Computed values

According to hybrid DFT (HSE06), CrMo4V4 (110) (I4/mmm, no. 139) (12.8 Å film) (remark: doubtful: it includes the strain energy of another functional's geometry) has a surface energy of 2.9 J/m2.
According to DFT (r2SCAN), Ru substituting for Al in FeAl (Pm-3m) (1 in 16) (remark: doubtful) has a density of states within about 0.4 eV of the Fermi level of 0.645 states/eV per atom, a spin polarisation near the Fermi level of -33.63 %, a net spin moment of the cell of 14.14 μB and a largest spin moment on one atom of 2.332 μB.
According to DFT (PBEsol), a thin (100)-oriented layer of PdYAs (about 14 Å thick (on the ordered crystal's own axes), with Tb for the outermost Y) has a net magnetic moment of 0.5 μB/atom.
At the DFT (r2SCAN) level, Bi substituting for Si (site 4 of 6) in Si8CGe7 (Pmm2) (1 in 16) shows a substitution energy of 1.7 eV.